hydrogen-covered germanium (001) 2×1 surface, reaction SiH2Cl2(g) + H* → SiHCl2* + H2(g) (exchange with a surface group; the two bonds swap partners) at a surface Ge atom, A = 2.56 nm² per surface cell / r2SCAN+rVV10 (remark: not checked against measurements) / adsorption energy before reaction (negative if bound) -0.27 eV / reaction energy from separated reactants to separated products -0.43 eV / reaction energy from separated reactants to adsorbed products, before desorption -0.50 eV / desorption energy of the gas-phase product 0.07 eV
clean TiN (100) facet, reaction Ru(tmm)(CO)3 → Ru(tmm)(CO)2* + CO* (Ru(tmm)(CO)3 = tricarbonyl(trimethylenemethane)ruthenium) at a full inhibitor layer of pyridine (bound by pyridine → C5H4N* + ½ H2; 4.5 per nm²), 1.78 nm² supercell, gas pressure 10 Pa / transition-state theory on r2SCAN+rVV10 (remark: not checked against measurements; an unconfirmed saddle; its electronic state is in doubt; the top may be a constrained point on the way into the layer; with estimated vibrations) / Arrhenius parameter Ea for the rate constant from the adsorbed state at 250 °C 1.76 eV / log10 of the attempt frequency for reaction from the adsorbed state in s⁻¹ at 250 °C 11.3 / decadic logarithm of the rate coefficient in s⁻¹ for reaction out of the adsorbed state at 250 °C -5.6 / lg(k_rev/s⁻¹), T = 250 °C 7.5 / log10(r_fwd / s⁻¹) per site at 250 °C, reverse reaction neglected -16.1
the gas-phase ion-pair formation e⁻ + InBr3(C2H4) → InBr3⁻ + C2H4⁺ + e⁻ / ωB97M-V//ωB97X-D3(BJ) (remark: not checked against measurements) / 0 K thermochemical limit for the reaction 8.33 eV
face-centered cubic Cu(111) coated with a thin melt-quenched SiC film, layer loading 43 atoms per square nanometre, mean of 2 model structures, 89 Å² cell in plane / PBEsol + Boltzmann transport (remark: the same calculation in r2SCAN missed its lab check; a learned potential made the layer) / degree of diffuse electron scattering, 1 - p (0 when purely specular) 1.057 / (ρ − ρ_bulk)·d per surface of a thick film 12.21 μΩ cm nm
single Y atom on free-standing monolayer 1H-WS2 with a V_WS3 vacancy complex (one W and three neighbouring S, cut from the upper face), at the saddle point for penetration through the sheet / r2SCAN+rVV10 / deformation energy, E_def, of the 2D sheet 2.27 eV
clean NiSi(010) surface (indexed in Pnma with b as the shortest axis), Cl atom (in Cl3Ta; bonded to Ta) of reacted TaCl5 (split into Cl3Ta (on Ni and Si) and 2 × Cl (on Si)), at a coverage of 0.89/nm² / PBEsol ΔSCF on r2SCAN+rVV10 geometries (remark: its lab check passed, but had no case like this; the thin slab distorts; the surface is metastable, as it has a lower form; other products may be lower) / Cl 2p3/2 BE (vs. EF, one-point calibration to experiment) 198.81 eV
Pt in place of one Ti atom in the top plane of the Ti(0001) surface / BEEF-vdW on rescaled rev-vdW-DF2 geometries (remark: the same calculation in rev-vdW-DF2 missed its lab check on pure metals; magnetic, but relaxed without spin) / energy to replace one titanium atom with platinum using the elemental solids as reservoirs -2.12 eV / E_seg (vs. equivalent site 4.5 Å deep, negative when this site is preferred) -0.44 eV
the gas-phase dissociation WClBr → WBr + Cl / ωB97M-V//ωB97X-D3(BJ) (remark: not checked against measurements; a ground state's spin is unsure) / bond dissociation energy at 0 K 4.55 eV
amorphous In-Ga-Zn oxide (In:Ga:Zn = 5:1:6), O atom (bonded to 2 In and 2 Zn at 1.90 to 2.21 Å), defect-free, quenched sample 4 / LAK on r2SCAN geometries (remark: such values missed their lab check; a learned potential made the glass) / C_Q (e²qQ/h) of ¹⁷O 1.08 MHz
CH3C(CH2)CH2 adsorbed on the Al-terminated Al3Ta(110) surface / r2SCAN+rVV10//rev-vdW-DF2 (remark: the same calculation in rev-vdW-DF2 missed its lab check) / E_form using CH4 gas and H2 gas as references 3.03 eV
CdI2-type vanadium(II) iodide in P-3m1 / rev-vdW-DF2 (remark: open d shells are described poorly without a U; on a k-mesh that can miss the band edges) / computed energy gap 0.97 eV
monoclinic ZrO2 in P21/c, C on O's site next to a vacancy of O, in its lowest form at each charge / hybrid DFT (HSE06) (remark: the supercell may bias an open shell's anisotropy; not checked against measurements) / formation energy change ΔE_form at the VBM for defect charge -1 and a -1.5% hydrostatic change in cell volume 102 meV / formation energy change ΔE_form at the VBM for defect charge -1 and a +1.5% hydrostatic change in cell volume -72 meV / change in defect formation energy at -2% biaxial strain in the (001) plane for charge state -1, with the Fermi level at the VBM 216 meV / change in defect formation energy at +2% biaxial strain in the (001) plane for charge state -1, with the Fermi level at the VBM -182 meV / change in defect formation energy at -1% strain under uniaxial stress along [100], charge state -1, Fermi level at the VBM 68 meV / change in defect formation energy at +1% strain under uniaxial stress along [100], charge state -1, Fermi level at the VBM -65 meV
polar Pca2₁ phase of HfO2 with 12.5 cat.% Nd and compensating vacancies on 3.12% of O sites, fully relaxed, single Hf28Nd4O62 SQS / DFT (r2SCAN) (remark: not checked against measurements; the polar phase is strongly distorted) / ⟨ε∞⟩ 4.62
W(100) with one W atom 4.6 Å below the surface replaced by Cu / RPBE on rescaled rev-vdW-DF2 geometries (remark: the same calculation in rev-vdW-DF2 missed its lab check on pure metals) / energy to replace one tungsten atom with copper using the elemental solids as reservoirs 1.63 eV
(001) facet of θ-CuAl2, Al-terminated, with adsorbed CH3, in-plane cell area 1.46 nm² / rev-vdW-DF2 (remark: not checked against measurements) / average adsorption energy per adsorbate at a coverage of 0.7 nm⁻² (negative if bound) -2.27 eV / average adsorption energy per adsorbate at a coverage of 2.7 nm⁻² (negative if bound) -2.29 eV / average adsorption energy per adsorbate at a coverage of 5.5 nm⁻² (negative if bound) -2.28 eV / average adsorption energy per adsorbate at a coverage of 8.2 nm⁻² (negative if bound) -2.18 eV / average adsorption energy per adsorbate at a coverage of 9.6 nm⁻² (negative if bound) -2.02 eV
aqueous Si(OSiH3)2(OH)-OH + H3PO4 reaction (Si–O cleavage, SiO2 cluster model), explicit solvation by 3 further H2O, 1 mol dm⁻³ etchant, by an associative mechanism / ωB97M-V/C-PCM//B3LYP-D4 (remark: this method missed its lab check; the change with temperature is unreliable) / log10 of the Eyring rate constant per bond (s⁻¹) at 80 °C and 1 M etchant 2.2 / log10 of the Eyring rate constant per bond (s⁻¹) at 160 °C and 1 M etchant 2.1
monoclinic (P21/c) Hf0.25Zr0.75O2 with Ba on 6.25% of the cation sites and compensating vacancies on 3.12% of the O sites, stress-free, one quasi-random Zr23Hf7Ba2O62 cell / DFT-PBEsol (remark: not checked against measurements) / computed energy gap (counting any defect levels) 3.69 eV
substitutional NH2 on the S site in a freestanding 2H-MoS2 monolayer / rev-vdW-DF2 / equilibrium charge state at midgap 0.00 e
amorphous InGaZnO4 generated with a cooling rate of 270 K/ps, Ga atom (bonded to 5 O; to 4 O without the defect; 2.69 Å from the defect) at an O vacancy (charge 0; the missing O was bonded to 1 Ga and 2 Zn; nearest metals Ga at 1.5 Å, Zn at 1.7 Å, Zn at 1.9 Å, Ga at 2.7 Å and Ga at 2.7 Å) / LAK on r2SCAN geometries (remark: such values missed their lab check; a learned potential made the glass; includes a lasting rearrangement of the glass) / ⁷¹Ga QCC (C_Q) -25.6 MHz
MoH2Cp2 adsorbed on Mo/N-terminated β-Mo2N(001) / rev-vdW-DF2 / minimum Mo-Mo bond length between adsorbate and surface 2.88 angstrom / smallest bond length between C of the adsorbate and Mo of the surface 2.29 angstrom / smallest bond length between H of the adsorbate and Mo of the surface 1.90 angstrom / max. Mo-C bond length (adsorbate) 2.49 angstrom / r_max(C–C), adsorbate-internal bonds 1.51 angstrom / max. Mo-H bond length (adsorbate) 2.07 angstrom
2×1-reconstructed clean Si(001), reaction Si2H6(g) → Si2H5* + H* (dissociative adsorption) at the two atoms of one dimer (bare Ge and bare Ge), A = 2.36 nm² per surface cell / r2SCAN+rVV10 / d_Si-Ge (new bond, final state) 2.38 angstrom / d_H-Ge (new bond, final state) 1.54 angstrom
amorphous 4:2:3 indium-gallium-zinc oxide, In atom (neighbours O at 2.15, 2.16, 2.17, 2.30 and 2.31 Å; H at 1.85 Å; nearest metal Ga at 3.12 Å; 1.85 Å from the defect) at an O vacancy holding two H (charge 0; as two H on metals; the missing O was bonded to 4 In; nearest metals In at 2.1 Å, In at 2.2 Å, In at 2.6 Å, In at 2.6 Å and In at 3.3 Å) / DFT (r2SCAN) (remark: such values missed their lab check, which had only other elements; a learned potential made the glass; the sign means little, as η is near 1) / ¹¹⁵In NQCC (C_Q) -224 MHz / asymmetry parameter of the nuclear quadrupole interaction 0.95
gaseous MoMe6⁺, doublet, in loosely held pieces, cation of: hexamethylmolybdenum / ωB97X-D3(BJ) / ZPVE 5.896 eV
single Os adatom on the Os(0001) surface / DFT-PBEsol (remark: the same calculation in r2SCAN+rVV10 missed its lab check on metal adatoms) / adatom adsorption energy E_ads (gas-phase atom as zero, negative if bound) -7.595 eV
C on S's site beside a vacancy of S in the same plane in free-standing monolayer 2H-WS2 / hybrid DFT (HSE06) (remark: such sites, shapes and spins missed their lab check) / total magnetic moment (spin only) in charge state -1 1 Bohr magnetons / nearest-neighbor C–W distance in charge state -1 2.02 angstrom / q_Bader(C), charge state -1 -1.08 e / total magnetic moment (spin only) in charge state -2 0.0 Bohr magnetons / nearest-neighbor C–W distance in charge state -2 1.96 angstrom / q_Bader(C), charge state -2 -1.17 e
SiCl2/β-Si3N4(0001) adsorption system with site densities of 6.0 per nm² for NH2 and 6.0 per nm² for NH, molecular adsorbate, areal density 0.67 nm⁻² / r2SCAN+rVV10 (remark: at best metastable, as a reacted form is lower in r2SCAN+rVV10) / distortion energy of the surface on adsorption 0.51 eV / ΔE_def of the adsorbate 0.13 eV / interaction energy of the strained adsorbate and surface in the distortion/interaction analysis -2.31 eV / ΔEc,nl on adsorption (nonlocal dispersion term) -0.27 eV / change in zero-point vibrational energy on adsorption 0.04 eV / top harmonic vibrational wavenumber of the adsorbate 440 cm-1
α-cristobalite SiO2(101) with 4.9 Q³ silanols/nm², Cl atom (in CH3AlCl; bonded to Al; accepting an H bond from O) of the adsorbed product of the step O-H* + AlMe2Cl → O-AlMeCl* + CH4, at a coverage of 0.61/nm² / HSE06 ΔSCF on r2SCAN+rVV10 geometries (remark: not checked against measurements; the product may have lower forms) / core-level Cl 2p3/2 binding-energy shift (relative to Cl bonded to Al in gaseous AlMe2Cl) -0.48 eV
polar orthorhombic (Pca21) Hf0.5Zr0.5O2 with Al on 6.25% of the cation sites, Gd on 6.25% of the cation sites and compensating vacancies on 3.12% of the O sites, stress-free, one quasi-random Hf14Zr14Al2Gd2O62 cell, single domain, axis 1 the long one and 3 along the polarization as counted from fluorite / r2SCAN+rVV10 / clamped-ion elastic stiffness constant c33 433 GPa
H–P bond cleavage in adsorbed PH, leaving H* and P*, on CoAl(110) with mixed Al/Co termination / RPBE//rev-vdW-DF2 (remark: not checked against measurements) / ΔE of reaction with adsorbates at infinite separation -0.67 eV
w-AlN:B with B at 16.7% of cation sites, (0001)-oriented film at -1% epitaxial strain, biaxial, one Al40B8N48 special quasirandom structure, uniform switching through the hexagonal layered (h-BN-type) phase / HSE06 on r2SCAN+rVV10 geometries (remark: not checked against measurements) / energy barrier to polarisation reversal, ΔEb 398.2 meV per formula unit
SiO2 on the polar faces of 4H-SiC, mean line of the regular Si atoms inside the amorphous SiO2 in a stack / PBEsol ΔSCF on HSE06 geometries (remark: one small model of the interface; the frozen core made Si's shifts 12% too large in test molecules; includes this model's interface dipole) / ΔEB(Si 2p) referenced to the average line position inside the 4H-SiC layer 2.38 eV
gaseous SbH2(OiPr), name: dihydrido(isopropoxo)antimony / ωB97M-V//ωB97X-D3(BJ) / Sb 5p AO contribution to the excess-electron MO (optimized anion) 70 % / O 2p AO contribution to the excess-electron MO (optimized anion) 14 % / H 1s AO contribution to the excess-electron MO (optimized anion) 8 % / root-mean-square radius of the excess electron's orbital at the optimized anion geometry 2.1 angstrom